r²SCAN gives RuCa$_3$O$_6$ (space group #148) a highest magnetic moment on any atom of 1.17 μB, a saturation magnetic polarisation J$_s$ of 0.17 T, an absolute DOS spin polarization at E$_F$ of 100 % and an energy advantage of parallel spin alignment over the best alternative arrangement of 17 meV per magnetic atom.

r²SCAN+U gives V$_2$RuO$_6$ (space group #2) a highest magnetic moment on any atom of 0.87 μB and an absolute DOS spin polarization at E$_F$ of 15 %.

r²SCAN predicts that IrCa$_3$O$_5$ (space group #123) has a highest magnetic moment on any atom of 1.01 μB, a saturation magnetic polarisation J$_s$ of 0.00 T, an absolute DOS spin polarization at E$_F$ of 0.00 % and an energy advantage of parallel spin alignment over the best alternative arrangement of -55 meV per magnetic atom.

r²SCAN+rVV10 predicts that PdFe$_2$Se$_3$ (space group #67) has a highest magnetic moment on any atom of 2.99 μB, a saturation magnetic polarisation J$_s$ of 0.00 T, an absolute DOS spin polarization at E$_F$ of 0.00 % and an energy advantage of parallel spin alignment over the best alternative arrangement of -255 meV per magnetic atom.

r²SCAN gives Mo$_3$BN$_5$ (space group #2) a highest magnetic moment on any atom of 1.18 μB, a saturation magnetic polarisation J$_s$ of 0.00 T and an absolute DOS spin polarization at E$_F$ of 0.00 %.

r²SCAN+rVV10 predicts that LaTiAs2 (space group P-3m1) has a highest magnetic moment on any atom of 0.45 μB, a saturation magnetic polarisation J$_s$ of 0.00 T, an absolute DOS spin polarization at E$_F$ of 0.00 % and an energy advantage of parallel spin alignment over the best alternative arrangement of -9 meV per magnetic atom.

r²SCAN gives HfMnNiZn2Ge4 (space group Amm2) a highest magnetic moment on any atom of 3.90 μB, a saturation magnetic polarisation J$_s$ of 0.01 T, an absolute DOS spin polarization at E$_F$ of 8 % and an energy advantage of parallel spin alignment over the best alternative arrangement of -40 meV per magnetic atom.

r²SCAN predicts that CsCl-type AlGd has a highest magnetic moment on any atom of 7.28 μB, a saturation magnetic polarisation J$_s$ of 0.00 T, an absolute DOS spin polarization at E$_F$ of 0.00 % and an energy advantage of parallel spin alignment over the best alternative arrangement of -56.6 meV per magnetic atom.